Calculated properties

atomic H adsorbed on Ru/Si-terminated CsCl-type RuSi(110) | RPBE//rev-vdW-DF2 (remark: the same calculation in rev-vdW-DF2 missed its lab check) | formation energy (against H2(g)) -0.09 eV
CCHCHC adsorbed on I-precovered Rh(111) with 3.0 I atoms per nm², simulation cell of 1.01 nm² in the surface plane | optB88-vdW//rev-vdW-DF2 (remark: the same calculation in rev-vdW-DF2 missed its lab check on clean surfaces) | formation energy (against CH4(g) and H2(g)) 4.30 eV | change in adsorption energy from the clean surface (positive if weaker) 0.17 eV